Calculated properties

compound	space group	case	functional	bulk elastic modulus [GPa]	expt.
monoclinic CsH₂AsO₄	P2₁, no. 4	-	DFT (PBE)	17	-
monoclinic InGa₄AlN₆	Cm, no. 8	-	DFT (PBE)	166	-
tetragonal Sn₂CGe	P4̄m2, no. 115	-	PET-OMAD-S (machine-learned potential)	79	-
orthorhombic InGaNAs	I2₁2₁2₁, no. 24	-	SevenNet-0 (machine-learned potential)	62	-
rutile SnO2	P42/mnm	-	rigid-ion Morse (force field)	213	bulk modulus 212.31 GPa (rutile, 298 K, adiabatic, Hill average from single-crystal constants, ultrasonic pulse)
monoclinic GaInAl₂N₄	P2/m, no. 10	-	DFT (PBEsol)	228	-
trigonal NbTaN₂	P3̄m1, no. 164	-	MACE-MPA-0 (machine-learned potential)	394	-
tetragonal GaBP₂	P4̄m2, no. 115	same cell size and shape as InBP₂	DFT (PBE)	59	-
hexagonal Ru₂Ni	P6̄2m, no. 189	-	PET-OMat-S (machine-learned potential)	258	-
tetragonal Ca₂AgGe	P4/mmm, no. 123	-	SevenNet-l3i5 (machine-learned potential)	43	-
rhombohedral In₄P₃Sb	R3m, no. 160	-	DFT (r2SCAN)	59	-
rhombohedral Zn₂GeSnO₆	R3, no. 146	-	rigid-ion Morse (force field)	165	-
ZrO2	P42/nmc	-	DFT (PBE)	165	ZrO2 (ZrO2 type, 7-coordinated, P21/c): bulk modulus 210 GPa
cubic HfZr₃N₄	Pm3̄m, no. 221	-	DFT (r2SCAN)	271	-
zinc-blende CdO	-	-	DFT (PBEsol)	105	CdO (Fm-3m): bulk modulus 140 GPa
trigonal ScInYN₃	P3̄m1, no. 164	-	DFT (PBE)	170	-
hexagonal InGaS₂	P6̄m2, no. 187	-	MACE-MPA-0+D3(BJ) (machine-learned potential)	24	-
Pd9In2Sn	P-3m1	-	PET-OMat-S (machine-learned potential)	141	-
rhombohedral AlBAs₂	R3m, no. 160	-	r2SCAN+D3(BJ)	94	-
cubic Ti₄PdPt₃Sn₄	P4̄3m, no. 215	-	PET-MAD-S 1.6 (machine-learned potential)	132	-
hexagonal BaScGeH	P6̄m2, no. 187	-	PET-MAD-S 1.6+D3(BJ) (machine-learned potential)	50	-
cubic Cs₂SnI₆	Fm3̄m, no. 225	-	DFT (PBEsol)	11	-
SnGe	F-43m	at 4 GPa	MACE-MPA-0 (machine-learned potential)	91	-
trigonal Al₆P₅As	P3m1, no. 156	-	GFN1-xTB (tight binding)	69	-